Simulation summary

## hexagonal niobium disilicide, (0001) face, t_film = 11.0 Å
RPBE results
remark: doubtful: it includes the strain energy of another functional's geometry
surface energy σ: 2.11 J m-2

## PbSnZr2Sr4O12 (#83)
SCAN results
remark: doubtful: it includes the strain energy of another functional's geometry
formation energy: -2.94 eV atom⁻¹

## alpha-lithium aluminate, (11-20) face, t_film = 5.7 Å
DFT-PBE results
conduction band minimum below the vacuum level: 2.49 eV

## VNb2TaO10 (#81), neutral vanadium antisite on the Nb site, 28 atoms per supercell, pure elements as reference
DFT-PBEsol results
remark: doubtful
defect formation energy: 1.76 eV